DFT results

Within harmonic transition-state theory on optB88-vdW//rev-vdW-DF2, CCH2CHCC* + O* → CCHCHCC* + OH* on Ir(100) (remark: the same calculation in rev-vdW-DF2 missed its lab check on barriers) is found to have a log10(kf/s⁻¹) at 200 °C, per site at unit coverages of 0.8, a log10(kf/s⁻¹) at 300 °C, per site at unit coverages of 3.0, a log10(kf/s⁻¹) at 400 °C, per site at unit coverages of 4.5 and a log10 of the reverse rate coefficient in s⁻¹ per surface site at 300 °C, for unit coverages of the reacting species of 1.8.

Within DD-PBE0 on HSE06 geometries, Nb on Si's site in zinc-blende SiGe (F-43m) (an ordered alloy, charge -1, spin 1, about Td symmetry, nucleus: Si with 4 Ge at 2.40 Å, 6.79 Å from the atom with the most spin, mean of 12 alike, the higher in isotropic coupling's size of 2 such) (remark: the isotropic part lacks core polarization) is found to have an isotropic ²⁹Si hyperfine parameter A_iso of 0.61 MHz and a b(²⁹Si) (A∥ = a + 2b) of 0.05 MHz.

Within r2SCAN+rVV10, a shorted capacitor of tetragonal (P4mm) PbTiO3 (001) on SrO-ended SrRuO3(001) and under SrO-ended SrMoO3(001) (17 cation planes thick, ending in TiO2, cubic perovskite SrRuO3 and cubic perovskite SrMoO3 strained to fit the film, abrupt single-domain model, polarized away from the top interface, reached by spontaneous reversal from the opposite polarity, at the interface that the polarization points toward) (remark: not checked against measurements; the film reconstructed here) is found to have a number of contacts per unit area between film Ti and electrode Sr atoms of 26.6 per nm², a minimum d(Ti–Sr) across the interface (film Ti, electrode Sr) of 3.44 Å, an avg. contact length, film Ti to electrode Sr of 3.44 Å, a number of contacts per unit area between film Pb and electrode Sr atoms of 6.6 per nm², a minimum d(Pb–Sr) across the interface (film Pb, electrode Sr) of 4.00 Å and an avg. contact length, film Pb to electrode Sr of 4.00 Å.

Within r²SCAN, the (Ge_La + Ge_La) complex in hexagonal lanthana (No. 164) (in its lowest form at each charge) (remark: the pair may not be bound; not checked against measurements) is found to have a lowest of the three principal elastic dipole components, charge +2, Fermi level pinned to the VBM (positive = lattice dilation) of -27.1 eV, an intermediate principal double-force moment of the defect (elastic dipole, positive = expansive), charge +2, Fermi level at the top of the valence band of -5.8 eV and a P1 in the +2 charge state for EF = Ev (elastic dipole principal values ordered P1 ≥ P2 ≥ P3, positive for dilatation of the crystal) of 6.5 eV.

wurtzite GaN with Ca on 8.33% of the cation sites and Nb on 4.17% of the cation sites (stress-free, one quasi-random Ga42Ca4Nb2N48 cell) was studied in r2SCAN+rVV10, where its volume per cation site equals 23.73 Å3, its ratio of the c to the a lattice parameter equals 1.611 and its mean dimensionless internal parameter, u equals 0.3792.

Within r2SCAN+rVV10 on r2SCAN geometries, an additional rhodium atom in the amorphous GeS2 matrix (charge +1, mean over cells) (remark: not checked against measurements; a learned potential made the glass; the guest binds to a flaw of the glass in some cells; the glass settles at the lowest site, which raises the barrier) is found to have an overall barrier to travel 10 Å from the most stable position of 2.32 eV.

Within r2SCAN+rVV10, the band of the symmetric Si-C stretch of CH3 bonded to Si (one mode per cell) at the reacting site before the step O-SiMe3* + Al2Me6 → O-Al2Me5* + SiMe4 (earlier: SiMe3(NMe2) binds at O-H and loses NMe2 as HNMe2) on hydroxylated α-Al2O3(0001), with 15.3 bridging OH per nm² (1.4 nm² cell) (remark: such values missed their lab check in r2SCAN+rVV10) is found to have an ω_harm of 639 cm^-1.

The (Be_Ga + Se_As) complex in zinc-blende gallium arsenide (No. 216) (charge 0, C3v symmetry, local vibrational mode: the highest of 2, 2-fold degenerate) was studied in r²SCAN, where its mode kinetic energy fraction on the defect Be equals 0.93, its fractional contribution to the mode's kinetic energy from the largest contributor of 3 arsenic atoms 2.28 Å from the defect's beryllium equals 0.02, its mode kinetic energy fraction on As at 2.28 Å from the defect Be atom (2nd highest value among 3 such neighbors) equals 0.02 and its mode kinetic energy fraction on As at 2.28 Å from the defect Be atom (3rd highest value among 3 such neighbors) equals 0.02.

Within r2SCAN + Kubo-Greenwood on PBEsol geometries, randomly placed interstitial N atoms in ZrSi2 (zirconium disilicide) (No. 63) (5.9 per 100 lattice sites, atoms at rest, averaged over directions) (remark: not checked against measurements; the interstitials may not be on their most stable site) is found to have an electrical resistivity in the T → 0 limit of 120 μΩ-cm and a ρ_res/c (c = defect concentration) of 20 μΩ cm per % of sites.

Within r2SCAN+rVV10 with HSE06 band edges, the point defect Cu_i in rock-salt lead(II) sulfide (remark: a lower state may be missing; this method missed its lab check) is found to have a most positive stable charge state of 1 e and a lowest value of q among the stable charge states of 0.00 e.

the gas-phase addition Mo((CH3)3CN)2(N(CH3)2)2 + CH3OH → Mo((CH3)3CNH)((CH3)3CN)(N(CH3)2)2(CH3O) was studied in ωB97X-D3(BJ), where its separation in the product of the hydrogen and oxygen atoms whose bond was cleaved equals 2.24 Å, its Mayer bond order of the broken H-O bond in the product equals 0.00, its r_Mo–O (new bond, product geometry) equals 2.02 Å, its Mayer bond order (MBO) of the newly formed Mo–O bond in the product equals 0.72, its r_H–N (new bond, product geometry) equals 1.01 Å and its Mayer bond order (MBO) of the newly formed H–N bond in the product equals 0.94.

The point defect Cd_Pd in Pd2Si (palladium silicide) (No. 189) (the lowest of the inequivalent sites) was studied in r²SCAN (remark: not checked against measurements), where its heat of solution of cadmium (references: bulk Cd and bulk Pd) equals 1.06 eV.

Within rev-vdW-DF2, the band of the symmetric Si-Cl stretch of Cl bonded to Si (mixed with the skeletal bend at Si bonded to two Cl, O and Si; Si-Si stretch of Si bonded to three Cl and Si; the lower in wavenumber of 2 such; one mode per cell) at the reacting site after the step O-H* + Si2Cl6 → O-Si(SiCl3)Cl2* + HCl (SiCl3 = trichlorosilyl) on a-SiO2 (4.1 OH/nm²) (1.5 nm² cell) (remark: such values missed their lab check in r2SCAN+rVV10; one small patch, and a learned potential made the glass; the product may have lower forms; less sure, as it couples to atoms that were held) is found to have an ω_harm of 368 cm^-1.

An ordered monolayer of the phosphonic acid C6H7O3P (R-PO(OH)2 → RPO3H* + H*, R = phenyl, H* on a surface anion) on bare β-Ga2O3(010) (4.37 molecules per nm², 3 per cell) was studied in r2SCAN+rVV10 on rev-vdW-DF2 geometries (remark: this kind of calculation missed its lab check; such changes were mostly too negative; protons moved, so the layer isn't quite the equation's product), where its coating-induced vacuum level shift without band bending equals -1.31 eV.

B at the Σ13 (431)[-111] symmetric tilt grain boundary in bcc W (interstitial, 0.98 solute atoms per nm²) was studied in PBEsol + Landauer transport (remark: the same calculation in r2SCAN missed its lab check on pure metals' clean boundaries; the functionals differ widely on the added resistance; may not be converged), where its solute contribution to the specific grain boundary resistance equals -0.010 fΩ m², its specific resistance equals 1.31 fΩ m², its 1 − T̄ (T̄ = mean electron transmission probability) equals 54.3 % and its Landauer conductance per unit area equals 0.4144 ×10¹⁵ S/m².

Within DD-RSH-CAM, the point defect Ru_Mg in ordered Mg0.75Cd0.25Te (No. 215) (an ordered alloy) is found to have a zero-phonon line (ZPL) for hole capture at q = -1 of 2.09 eV, a structural relaxation energy after a defect of charge -1 captures a hole of 0.17 eV, an emission peak energy for radiative hole capture in charge state -1 of 1.92 eV and a 300 K emission peak width (FWHM) for capture of a VBM hole by the -1 charge state of 0.22 eV.